1. BeZnO₂ (P3m1): HSE06@PBE computed energy band gap 4.0 eV
2. Ge2N2O (Cmc21), (010) surface, 8.7 Å film: HSE06@PBE computed energy band gap 3.1 eV
3. Ga₄AlPAs₄ (Imm2), (100) surface, 4.0 Å thin film: DFT (r2SCAN) (remark: doubtful: the k-points may have missed a band edge, or a crossing of bands) computed energy band gap 2.0 eV
4. SnSi₅ (P3m1), (112̄0) surface, slab thickness 8.0 Å, H-passivated: DFT-PBE computed energy band gap 1.2 eV